At the DD-PBE0 on HSE06 geometries level, the Ni_{Al} defect in wurtzite aluminum nitride (P63mc) (charge -2, spin 1/2, about Cs symmetry, nucleus: N with 4 Al at 1.88 to 1.90 Å, 3.18 Å from the atom with the most spin) shows an isotropic hyperfine parameter A_iso of ¹⁴N of 2.44 MHz, a nitrogen-14 anisotropic hyperfine parameter (A∥ − a)/2 of 0.50 MHz, a ¹⁴N nuclear quadrupole coupling constant of -0.08 MHz and a N↑ − N↓ in the atom's Voronoi cell of 0.008 electrons.